Task: estimate the r²SCAN+rVV10 result for single Fe adatom, α-cristobalite SiO2(101), 4.9 F/nm² (adsorption only, no surface reaction) (remark: this method missed its lab check).
Answer: adatom adsorption energy vs. free atom, sign chosen so that positive means bound 0.19 eV

Q: What does DFT (r2SCAN) give for Si diffusion along the Σ13 (31-40)[0001] symmetric tilt grain boundary in hcp Ru (remark: this method missed its lab check)?
A: The solute segregation energy from the preferred site in bulk ruthenium (negative for binding) is -1.45 eV.

Task: estimate the LAK ΔSCF on r²SCAN geometries result for an O atom (neighbours Ga at 1.82 Å (which has 4 O), Ga at 1.87 Å (5 O), Ga at 2.03 Å (5 O); 2.81 Å from the defect) at an O vacancy (charge 0; the missing O was bonded to 1 In and 2 Ga; nearest metals Ga at 1.8 Å, In at 1.8 Å, Ga at 2.6 Å, Ga at 3.3 Å and Ga at 3.3 Å) in amorphous indium gallium zinc oxide with an atomic ratio of In:Ga:Zn = 1:4:1 (remark: not checked against measurements; a learned potential made the glass).
Answer: ΔBE(O 1s) relative to the O mean in the defect-free film -0.26 eV

Q: What does r²SCAN on HSE06 geometries give for a defect pair of aluminum incorporated on the yttrium sublattice and hydrogen at an interstitial site (Al_{Y}–H_{i}) in bixbyite Y2O3 (charge 0, spin 1/2, on the Y site with 6 O at a mean 2.28 Å, about C1 symmetry, nucleus: O with 4 Y at 2.23 to 2.31 Å and 1 H at 2.49 Å, 2.49 Å from the atom with the most spin) (remark: this charge is never the stable one; in a test radical the isotropic part was over 25% off the all-electron value)?
A: The ¹⁷O hyperfine coupling (Axx + Ayy + Azz)/3 is -12.1 MHz and the anisotropic ¹⁷O hyperfine coupling constant b (A∥ = a + 2b) is -6.30 MHz.

Q: What does DFT (r2SCAN) give for an O atom (bonded to 3 In; 3.94 Å from the defect) at interstitial H (charge +1; as a hydroxyl; nearest metals Zn at 2.5 Å, In at 2.7 Å, Zn at 2.7 Å, In at 2.8 Å and In at 3.5 Å) in amorphous indium gallium zinc oxide with an atomic ratio of In:Ga:Zn = 2:1:2 (remark: such values missed their lab check; a learned potential made the glass; includes a lasting rearrangement of the glass; the sign means little, as η is near 1)?
A: The electric quadrupole coupling constant C_Q of the O-17 nucleus is -2.85 MHz and the EFG asymmetry parameter η is 0.90.

Task: estimate the optB88-vdW//rev-vdW-DF2 result for MoOCl3* dissociation to MoCl3* + O* on Si/Mo(110) with 10.7 Si atoms/nm² (surface cell area 1.12 nm²) (remark: the same calculation in rev-vdW-DF2 missed its lab check on clean surfaces' barriers; the surface itself rearranges; only an estimate, as no saddle converged).
Answer: activation energy from the adsorbed reactant 0.19 eV, ETS relative to the gas-phase reactant -2.20 eV and ΔETS relative to the clean surface (gas-phase reference for both) 2.55 eV

Q: What does HSE06+D3(BJ)//r²SCAN+rVV10 give for Sb_6/Si(100)-p(2×2), clean, asymmetric dimers (minimum-energy configuration found, non-reacted with the surface) (remark: the same calculation in r2SCAN+rVV10 missed its lab check)?
A: The binding energy per atom relative to free atoms (positive = bound) is 3.71 eV and the dissociation energy into adsorbed 4-atom and 2-atom clusters is -0.10 eV.

Task: estimate the TASK result for a C vacancy near the interface of nitrided SiO2 on the polar faces of 4H-SiC (6.4 Å into the 4H-SiC from interface 1, the Si face, (0001), of 4H-SiC against nitrided SiO2, at a site bonded to 4 Si) (remark: one site in one model; the same calculation in HSE06 missed its lab check).
Answer: disproportionation energy U_eff for 2 D^q → D^(q+1) + D^(q−1), q = +1 0.04 eV, disproportionation energy U_eff for 2 D^q → D^(q+1) + D^(q−1), q = 0 1.30 eV and disproportionation energy U_eff for 2 D^q → D^(q+1) + D^(q−1), q = -1 -0.12 eV

Q: What does ωB97M-V/SMD//B3LYP-D4 give for aqueous Zn-Se scission with HCl as the etching species (Zn(OH)(H2O)2-SeH cluster for ZnSe) (extra explicit H2O: 3, etchant: 1 mol/L, preassociated, pathway: metal binds incoming ligand first) (remark: this method missed its lab check; the change with temperature is unreliable; the metal has fewer neighbors than in many solids, so may react far more easily than its film; the metal may hold too few waters; ωB97M-V's barriers on metals are below measured ones)?
A: The overall free-energy barrier ΔG‡ (80 °C, largest climb from the reactants or any earlier minimum) is 56.9 kJ/mol and the decadic logarithm of the Eyring–Polanyi rate per bond in s⁻¹ at 80 °C with the pre-formed etchant complex at 1 mol dm⁻³ is 4.4.

Task: estimate the hybrid DFT (HSE06) result for a defect pair of fluorine incorporated on the oxygen sublattice and hydrogen at an interstitial site (F_{O}–H_{i}) in α-Al2O3 (space group R-3c, No. 167) (spin magnetic moments of 1 and 0 μB in charge states +3 and +2, respectively, metastable in charge state +3) (remark: the pair isn't bound at some charges; such barriers missed their lab check, and real ones can be far lower).
Answer: height of the crossing point above the initial-state minimum in the configuration coordinate diagram, hole capture at q = +2 0.30 eV

Task: estimate the hybrid DFT (HSE06) result for a defect pair of aluminum incorporated on the gallium sublattice and phosphorus incorporated on the nitrogen sublattice (Al_{Ga}–P_{N}) in GaN (M_tot = 1 μ_B at q = +1, M_tot = 0 μ_B at q = 0) (remark: the pair isn't bound at some charges; from an extrapolated curve; such barriers missed their lab check, and real ones can be far lower).
Answer: height of the crossing point above the initial-state minimum in the configuration coordinate diagram, hole capture at q = 0 0.02 eV and Marcus barrier for valence-band hole capture by the 0 charge state 0.03 eV

Q: What does r²SCAN+rVV10 give for a Cl atom (bonded to Mo; 2.4 Å above the adsorbate-free surface's top heavy atom) of intact adsorbed MoOCl4 on clean monoclinic HfO2(-111) slab (adsorption density 0.76 nm⁻²)?
A: The Cl–Mo bond length is 2.28 Å.

Task: estimate the DD-r²SCAN + one-dimensional multiphonon theory with HSE06 coupling result for a defect pair of silicon incorporated on the hafnium sublattice and a missing oxygen atom (Si_{Hf}–v_{O}) in ordered Hf0.5Zr0.5O2 (space group Pc, No. 7) (at an O site coordinated by 2 Hf and 1 Zr (mean distance 2.11 Å), magnetic moment 0 μB in charge state 0 and 1 μB in charge state -1, metastable configuration in charge state -1) (remark: it has rearranged away from the named sites; such values missed their lab check badly, and real capture can be far faster).
Answer: direct MPE electron capture cross section at 300 K (initial charge 0) 1.1e-14 cm²

Task: estimate the r²SCAN+rVV10 result for the reaction Co(CH3COO)2* + 2 H* (on O) → Co vacancy holding 2 H + Co(CH3COO)2(g) at a top Co atom (originally bonded to 5 O) on bare CoO(100) (1.42 nm² cell) (remark: not checked against measurements; a structure isn't fully relaxed; another spin state is close in energy).
Answer: etch product desorption energy 3.41 eV

Task: estimate the PBEsol on HSE06 geometries result for Ge on Al's site next to interstitial N in wurtzite AlN (space group P63mc) (charge +1, spin 1/2, about Cs symmetry).
Answer: total spin population on the Al atoms 0.08 electrons, total spin population on the Ge atoms 0.00 electrons and total spin population on the N atoms 0.92 electrons

Q: What does DFT (r2SCAN) give for magnesium incorporated on the zinc sublattice (Mg_{Zn}) in ordered ZnSe0.25S0.75 (space group P-43m, No. 215) (alloy with ordered site occupancies)?
A: The Q_Bader(Mg), q = 0 is 1.67 e.